Simulation summary

BaMgNa2V2O8 (P-3)
functional: LDA
atomic volume: 12.7 Å3/atom

Li2CdI4 (Cmmm)
functional: HSE06+BSE
remark: doubtful: the k-points may have missed a band edge, or a crossing of bands
lowest direct exciton binding energy: 0.430 eV

TaAl (P2_13), at the lattice parameters of TaSn
functional: r2SCAN+SOC
calculated E_gap: 0.00 eV
measured: unstrained TaAl (phase not stated): band gap = 0 eV (metallic, no gap)

InGa3BP5 (R3m)
functional: HSE06
average electron effective mass: 0.21 m_0

Ti2TaMo3 (P4mm)
functional: EAM (force field)
elastic stiffness c44: 99.93 GPa
polycrystalline Poisson's ratio ν (Hill average): 0.307

BaZrAsPO8 (Cm), -1.6% (001) biaxial strain
functional: PET-OMAD-S+D3(BJ) (machine-learned potential)
atomic volume: 14.6 Å3/atom

Pb6S2Te3Se (Amm2)
functional: PET-MAD-S 1.6 (machine-learned potential)
frequency of the highest optical mode at Γ in the computed cell: 175.6 cm-1

TiPtPdZn (I-4m2), at the lattice parameters of ScPtPdZn
functional: r²SCAN
electrical resistivity at 300 K: 64.4 μΩ·cm

Re3Si (Pm-3n)
functional: HSE06
lowest zone-centre optic mode frequency (negative when imaginary): -64.86 cm-1

Mg2CdSn2Te5 (R3m)
functional: PET-MAD-S 1.6 (machine-learned potential)
E_form: -0.55 eV/atom

Ga2Al4P3As3 (P-4m2)
functional: HSE06
calculated lowest direct band-gap energy E_dir: 2.108 eV

PdB3 (P-6m2)
functional: r²SCAN
atomic volume: 8.7 Å3/atom

Cd2ZnSSe2 (Imm2)
functional: HISS+SOC
atomic volume: 25.2 Å3/atom

Sc2InAlN4 (R3m)
functional: r²SCAN
E_form: -1.35 eV/atom

CdZn2S3 (R3m)
functional: r2SCAN50
calculated E_gap: 5.40 eV

HfSi (hafnium monosilicide) (Fm-3m)
functional: r²SCAN
mean density of states in a window of roughly ±0.2 eV centred on EF: 0.241 states/eV per atom
Fermi-surface average of vF: 4.807 10⁵ m/s
Voigt–Reuss–Hill shear modulus: 51.99 GPa
E_VRH: 136.9 GPa
energy relative to the Pnma phase: 254.6 meV per atom
polycrystalline Poisson's ratio ν (Hill average): 0.317

MoAlGe (P3_212)
functional: MACE-MPA-0 (machine-learned potential)
E_form: -0.29 eV/atom

α-Zn2V2O7 (C2/c), +3% biaxial strain in the (001) plane
functional: GGA-PBEsol
lowest zone-centre optic mode frequency (negative when imaginary): 77.24 cm-1
average high-frequency dielectric constant: 4.357
static refractive index n(0) averaged over directions: 2.087

Co7Al (Fm-3m)
functional: PET-OMat-S (machine-learned potential)
lowest zone-centre optic mode frequency (negative when imaginary): 91.26 cm-1

BaLa2SnO6 (R3)
functional: MACE-MPA-0 (machine-learned potential)
atomic volume: 17.5 Å3/atom

Al4As3Sb (Pmm2), at 4.5 GPa
functional: DSH
calculated E_gap: 1.42 eV

RbBeCl3 (Cmc2_1), uniaxially strained by +1.6% along [001]
functional: HISS
calculated lowest direct band-gap energy E_dir: 7.470 eV

InGaO2 (P3m1)
functional: HSE06+D3(BJ)
atomic volume: 14.4 Å3/atom

AlB6N4P3 (R3m), -1.5% (0001) biaxial strain
functional: GGA-PBEsol
atomic volume: 8.8 Å3/atom

CuC4N3 (Ima2)
functional: rVV10
Voigt–Reuss–Hill shear modulus: 9.03 GPa
E_VRH: 25.06 GPa
polycrystalline Poisson's ratio ν (Hill average): 0.388

Pb2SeTe (R-3m), -3% (0001) biaxial strain
functional: GFN1-xTB (tight binding)
lowest zone-centre optic mode frequency (negative when imaginary): -64.60 cm-1

NiTaP2 (P6_3/mmc)
functional: LDA
calculated E_gap: 0.00 eV

orthorhombic platinum monogermanide, -1.5% (100) biaxial strain
functional: GGA-PBEsol
lowest zone-centre optic mode frequency (negative when imaginary): 50.95 cm-1

BaHfP2 (C2/m)
functional: LDA
mean density of states in a window of roughly ±0.4 eV centred on EF: 0.223 states/eV per atom

Ti4AlSiC2 (P-6m2)
functional: HSE06
mean density of states in a window of roughly ±0.2 eV centred on EF: 0.293 states/eV per atom

Ga3BP4 (Amm2)
functional: GFN1-xTB (tight binding)
bulk modulus K: 83 GPa

ScGeSbTe4 (R3m), -1.5% (0001) biaxial strain
functional: rVV10
remark: without LO-TO splitting
highest optical phonon frequency at Γ: 232 cm-1